At the r²SCAN with HSE06 band edges level, an Y<sub>C</sub> center in 4H-CSi (Wyckoff position 2a at (0, 0, 0.19), chemical potentials most favourable to the defect) (remark: further charges may be stable) shows a defect formation energy at the valence band maximum (q = +3) of 6.08 eV, a defect formation energy at the valence band maximum (q = +2) of 7.36 eV, a defect formation energy at the valence band maximum (q = +1) of 9.45 eV, a defect formation energy at the valence band maximum (q = 0) of 12.09 eV and a defect formation energy at the valence band maximum (q = -1) of 14.70 eV.

According to r²SCAN+U, a neutral Mn vacancy in SrMn7O12 (Im-3) (site 8c at 0.25 0.25 0.25, Mn-rich) has a formation enthalpy of 5.10 eV.

At the r²SCAN+rVV10 level, BiInS<sub>2</sub>Se (P2<sub>1</sub>/m, no. 11) shows an E<sub>f</sub> of -0.50 eV/atom.

According to r²SCAN+U, a CoO<sub>6</sub>Sr<sub>4</sub>(11-20) slab (R-3c, no. 167) (outermost layer 2 Sr, subsurface 2 O) has a surface energy γ of 0.93 J/m².

According to r²SCAN with HSE06 band edges, a Si<sub>B</sub> center in high-temperature B<sub>3</sub>H<sub>12</sub>Y has a (+1/0) level relative to the valence band maximum of 4.71 eV, a (+1/0) level's depth below the conduction band minimum of 1.18 eV, a (0/-1) level relative to the valence band maximum of 5.08 eV and a (0/-1) level's depth below the conduction band minimum of 0.81 eV.

At the r²SCAN level, a CuNi<sub>3</sub>Si<sub>2</sub>Sr<sub>2</sub>(0001) slab (P3m1, no. 156) (outermost layer Sr, subsurface Ni) shows an electron work function of 3.28 eV.

According to HSE, a Sb<sub>Sn</sub> center in ilmenite-type O<sub>3</sub>SnZn (R-3, no. 148) has a (+1/0) level relative to the valence band maximum of 3.34 eV and a (+1/0) level's depth below the conduction band minimum of 0.02 eV.

According to r²SCAN+rVV10, the (10-1) surface of Ba2GeTe2Se2 (P21/m) (ending in Ba over Te, from the bulk band edges) has an electron affinity of 3.11 eV.

According to r²SCAN, a F<sub>4</sub>In<sub>2</sub>Mg(110) slab (C2/c, no. 15) (outermost layer In, subsurface F) has a surface energy γ of 0.21 J/m².

At the r²SCAN level, an ordered Mg<sub>0.25</sub>Cd<sub>0.75</sub>O(110) slab (P-43m, no. 215) (outermost layer MgCdO<sub>2</sub>, subsurface O, from the bulk band edges) shows an electron affinity of 5.04 eV.

At the r²SCAN on a learned potential's paths level, O migration by the vacancy mechanism in BaNb4O6 (P4/mmm) (path: the easiest that leads in all three directions) shows a 3D migration barrier of 4.02 eV.

At the r²SCAN+rVV10 with HSE06 band edges level, a Cr<sub>W</sub> center in Se<sub>4</sub>Te<sub>2</sub>W<sub>3</sub> (P-6m2, no. 187) (Wyck. 1a, frac. coords. 0 0 0) (remark: further charges may be stable) shows a ZPL (e⁻ capture at q = +1) of 0.86 eV, a structural relaxation energy after a defect of charge +1 captures an electron of 0.18 eV, a ⟨ħω⟩ (e⁻ capture, initial q = +1) of 18 meV, a lower bound on the Huang–Rhys factor S for electron capture in charge state +1 of 10.0, a classical barrier for electron capture by multiphonon emission at a center of charge +1 of 0.64 eV and a PL peak position for radiative electron capture by the +1 charge state of 0.68 eV.